| formula | space group | system | theory | result |
|---|---|---|---|---|
| Na2Pb2S3 | C2/m | -0.75% uniaxial strain along [001] | r2SCAN+rVV10+SOC | total energy per atom referenced to zero strain 0.116 meV atom⁻¹; uniaxial normal stress (compression negative) -0.178 GPa |
| In$_2$GaP$_2$As | I-4m2, No. 119 | -1.5% biaxial strain in the (001) plane | PBEsol | total energy per atom referenced to zero strain 3.456 meV atom⁻¹; mean biaxial stress (tension positive) -1.499 GPa |
| Cu2HgSnSe3Te | Cm | -1.5% biaxial strain in the (010) plane, other dimensions held | HSE06 | total energy per atom referenced to zero strain 4.763 meV atom⁻¹; mean biaxial stress (tension positive) -2.002 GPa |
| LaRhP | I41md | -0.8% uniaxial strain along [110] | MACE-MPA-0 (machine-learned potential) | total energy per atom referenced to zero strain 0.384 meV atom⁻¹; uniaxial normal stress (compression negative) -0.752 GPa |
| LuMoO4Cl | P-1 | -1% biaxial strain in the (001) plane | optPBE-vdW | total energy per atom referenced to zero strain 1.932 meV atom⁻¹; mean biaxial stress (tension positive) -1.564 GPa |
| HZnOF | Pnma, No. 62 | +1.5% shear strain between [100] and [010] | r2SCAN | total energy per atom referenced to zero strain 0.235 meV atom⁻¹; σ$_{shear}$ 0.537 GPa |
| CaCu$_4$As$_2$ | R-3m, No. 166 | +4.5% shear strain between [0001] and [1-100] | PET-OMAD-S (machine-learned potential) | total energy per atom referenced to zero strain 1.919 meV atom⁻¹; σ$_{shear}$ 0.896 GPa |
| Ga3AlPAs3 | Pmm2 | +1.5% biaxial strain in the (001) plane | SevenNet-0 (machine-learned potential) | total energy per atom referenced to zero strain 2.997 meV atom⁻¹; mean biaxial stress (tension positive) 1.383 GPa |